Calculated properties

Compound, Space group, Case, Theory, Remark, Highest-frequency Γ mode without LO–TO splitting [cm⁻¹]
Pd5Mg, Cmmm, P = 3 GPa, GGA-PBEsol, without LO-TO splitting, 281
CuMgBa2, R3m, -, MACE-MPA-0 (machine-learned potential), without LO-TO splitting, 196
Zn2FeY3, P4/mmm, -, PET-OMat-S (machine-learned potential), without LO-TO splitting, 164
ZnNb5, P-62m, -, r2SCAN meta-GGA, without LO-TO splitting, 231
MoTa2Nb3, Amm2, -, PET-OMat-S (machine-learned potential), without LO-TO splitting, 196
Pb3ZnMg2Se3Te3, P31m, -, HISS, without LO-TO splitting, 247
InRh7, Fm-3m, -, vdW-DF-cx, without LO-TO splitting, 266
Ca2ZnGa, Fm-3m, on the lattice of Ca2AuGa, vdW-DF3-opt1, without LO-TO splitting, 198
BiAgLi2F6, R3, -, PET-MAD-S 1.6+D3(BJ) (machine-learned potential), without LO-TO splitting, 457
Sn2ZnY, P4/nmm, -0.5% (001) biaxial strain, MACE-MPA-0 (machine-learned potential), without LO-TO splitting, 172
K2CsCl3, P-3m1, -, GGA-PBEsol, without LO-TO splitting, 175
PtSiS, Pca2_1, -, PET-MAD-S 1.6 (machine-learned potential), without LO-TO splitting, 434
PdPt4, R-3m, -, GGA-PBEsol, without LO-TO splitting, 210
B2 InPd, -, -, PET-MAD-S 1.6 (machine-learned potential), without LO-TO splitting, 133
GaZnMg6, Pm-3, -, PET-OMAD-S (machine-learned potential), without LO-TO splitting, 388
CuZr2Hf, P4/mmm, -, HSE06 hybrid DFT, without LO-TO splitting, 171